Computed values

Within r2SCAN+rVV10 with HSE06 band edges, Se vacancy in BaLaAuSeS2 in Cmcm (remark: further charges may be stable) is found to have an ε(+2/0) − E$_v$ of 0.52 eV, an E$_c$ − ε(+2/0) of 1.91 eV, an ε(0/−2) − E$_v$ of 2.09 eV and an E$_c$ − ε(0/−2) of 0.34 eV.

Within DFT-HSE06, Al$_\text{Sn}$ in Ruddlesden-Popper barium orthostannate in #139 is found to have an ε(0/−1) − E$_v$ of 1.06 eV and an E$_c$ − ε(0/−1) of 3.31 eV.

Within r2SCAN with HSE06 band edges, Va$_\text{O}$ in rubidium lanthanum tungstate in #12 (4i site at (0.49, 0, 0.65)) is found to have an ε(+2/+1) − E$_v$ of 3.03 eV, an E$_c$ − ε(+2/+1) of 2.17 eV, an ε(+1/0) − E$_v$ of 3.33 eV, an E$_c$ − ε(+1/0) of 1.86 eV, an ε(0/−1) − E$_v$ of 4.54 eV and an E$_c$ − ε(0/−1) of 0.66 eV.

Va$_\text{In}$ in CuAu-ordered InGaP$_2$ in #115 was studied in r2SCAN with HSE06 band edges, where its ε(+3/+1) − E$_v$ equals 0.32 eV, its E$_c$ − ε(+3/+1) equals 1.44 eV, its ε(+1/−2) − E$_v$ equals 0.89 eV, its E$_c$ − ε(+1/−2) equals 0.87 eV, its ε(−2/−3) − E$_v$ equals 1.15 eV and its E$_c$ − ε(−2/−3) equals 0.60 eV.